crystal & system & theory & remark & result \\
\hline
amorphous phase of In-Ga-Zn-O with 1:2:1 cation stoichiometry & O atom (bonded to 1 In and 2 Ga; 3.04 Å from the defect) at an O vacancy holding one H (charge +1; as H on metal; the missing O was bonded to 2 In and 1 Ga; nearest metals Ga at 1.9 Å, In at 2.3 Å, In at 2.3 Å, Zn at 3.0 Å and In at 3.7 Å) & DFT (r2SCAN) & such values missed their lab check; a learned potential made the glass & ¹⁷O quadrupole coupling constant (C_Q) 5.77 MHz; electric field gradient asymmetry parameter 0.61 \\
near-interface Si vacancy in SiO$_2$/Si$_{0.75}$Ge$_{0.25}$(110) with the Si$_{0.75}$Ge$_{0.25}$ strained to match Si & 2.9 Å from interface 1 on the Si$_{0.75}$Ge$_{0.25}$ side, at a site with 2 Ge and 2 Si nearest neighbours & hybrid DFT (HSE06) & one site in one model; the carrier is trapped on other atoms nearby; this method missed its lab check & A$_{iso}$(29Si) of the atom with the highest spin population, q = -1 -270.0 MHz \\
otherwise clean InN(10-10) & reaction H* + H* → H2(g) (recombinative desorption) at two top atoms that face each other across a trough (In-H and N-H), 1.61 nm² cell & HSE06-D3(BJ)//r2SCAN+rVV10 & not checked against measurements & ΔE$_{rxn}$ (separated products) 1.73 eV; surface reaction energy excluding product desorption 1.56 eV; energy required to desorb the gaseous product 0.17 eV \\
amorphous phase of In-Ga-Zn-O with 3:1:1 cation stoichiometry & O atom (bonded to 2 In and 1 Zn; 2.84 Å from the defect) at interstitial H (charge -1; as a hydroxyl; nearest metals Zn at 2.5 Å, Ga at 2.7 Å, In at 2.7 Å, Zn at 2.7 Å and In at 2.9 Å) & LAK on r2SCAN geometries & such values missed their lab check; a learned potential made the glass; it may ionize in a larger cell; metals trap two of the electrons, and in HSE06 such forms are almost never as stable as charge +1 & ¹⁷O quadrupole coupling constant (C_Q) 4.15 MHz \\